DFT results

Ba2SrUO6 [R-3, No. 148], V_Ba^{0} center, 30-atom simulation cell by DFT-PBEsol -> mean outward shift of the defect site's first shell of neighbours 0.244 Å, largest shift of a host atom 0.260 Å
GaAl5P4As2 [Cm], neutral As vacancy (next to 2 Al and 2 Ga), 36-atom cell by DFT-r2SCAN -> mean outward shift of the defect site's first shell of neighbours -0.215 Å, largest shift of a host atom 0.294 Å
Pt5AlSi [P4/mmm], neutral Si vacancy, 28-atom cell by DFT-r2SCAN -> mean outward shift of the defect site's first shell of neighbours -0.054 Å, largest shift of a host atom 0.056 Å
HfZr2Se3Te3 [P3m1, No. 156], V_Zr^{0} center (next to 3 Se and 3 Te), 36-atom simulation cell by r2SCAN+D3(BJ) -> mean outward shift of the defect site's first shell of neighbours 0.115 Å, largest shift of a host atom 0.445 Å
LaRu2Ga3 [P6/mmm, No. 191], V_La^{0} center, 36-atom simulation cell by DFT-r2SCAN -> mean outward shift of the defect site's first shell of neighbours 0.002 Å, largest shift of a host atom 0.102 Å
Ca4Cu [Pm-3m], neutral Ca vacancy (12-fold site), 40-atom cell by DFT-r2SCAN -> mean outward shift of the defect site's first shell of neighbours 0.000 Å, largest shift of a host atom 0.020 Å
CaAgCu4 [F-43m, No. 216], Ag_Ca^{0} center, 24-atom simulation cell by DFT-r2SCAN -> mean outward shift of the defect site's first shell of neighbours -0.059 Å, largest shift of a host atom 0.066 Å
LaAl2C2 [P-3m1, No. 164], V_C^{0} center, 30-atom simulation cell by DFT-r2SCAN -> mean outward shift of the defect site's first shell of neighbours 0.084 Å, largest shift of a host atom 0.087 Å
GeSi3C3Sn [Pm, No. 6], V_Ge^{0} center, 32-atom simulation cell by DFT-r2SCAN -> mean outward shift of the defect site's first shell of neighbours -0.183 Å, largest shift of a host atom 0.406 Å
RuCo2NiAl4 [P4/mmm, No. 123], V_Al^{0} center, 32-atom simulation cell by DFT-r2SCAN -> mean outward shift of the defect site's first shell of neighbours -0.012 Å, largest shift of a host atom 0.044 Å
Mg2Cd5Se2Te5 [Cm, No. 8], V_Se^{0} center (next to 1 Cd and 3 Mg), 42-atom simulation cell by DFT-r2SCAN -> mean outward shift of the defect site's first shell of neighbours 0.023 Å, largest shift of a host atom 0.941 Å
Cd2Hg4STe5 [P3m1], neutral Te vacancy (site 1 of 5), 36-atom cell by DFT-r2SCAN (remark: doubtful: the cell, or its vacuum, may be too small for this result) -> mean outward shift of the defect site's first shell of neighbours -0.229 Å, largest shift of a host atom 2.610 Å
TiVO3 [R32, No. 155], Ti_V^{0} center, 40-atom simulation cell by DFT-r2SCAN (remark: not the ground state) -> mean outward shift of the defect site's first shell of neighbours -0.028 Å, largest shift of a host atom 0.050 Å
Sr2Au4Ga3Al [P-4m2], neutral Ga vacancy (5-fold site), 30-atom cell by DFT-r2SCAN -> mean outward shift of the defect site's first shell of neighbours -0.072 Å, largest shift of a host atom 0.330 Å
ordered In2.5Ga0.5F4 [I-4, No. 82], V_In^{0} center (8-fold site), 28-atom simulation cell by DFT-r2SCAN -> mean outward shift of the defect site's first shell of neighbours 0.093 Å, largest shift of a host atom 0.572 Å
Ga5AlNP5 [Pm, No. 6], P_Ga^{0} center (site 4 of 5), 24-atom simulation cell by DFT-r2SCAN -> mean outward shift of the defect site's first shell of neighbours 0.036 Å, largest shift of a host atom 0.218 Å